Within one-shot HSE06 on r²SCAN+rVV10 orbitals and geometries, a Pca2_1 ZrO2 (001) slab in vacuum (3 cation layers) (polar axis c, with 2 H2O taken up on each face and 1 × (H⁺ taken off on the positive face and H⁺ added on the negative face) per 27 Å² cell) (remark: this method missed its lab check; sensitive to the arrangement of H; the k-mesh can miss a band edge) is found to have an IP (bulk VBM, P⁺ surface) of 6.89 eV and a bulk-based ionization potential (IP) of the negative polar face of 6.56 eV.
Within HSE06 on r²SCAN+rVV10 geometries, an isolated slab with 4 metal-atom layers built from bulk P21/c HfO2 in the (011) orientation (bare) (remark: this method missed its lab check; the k-mesh can miss a band edge) is found to have an ionisation energy I from bulk E_v (mean of top and bottom faces) of 7.06 eV.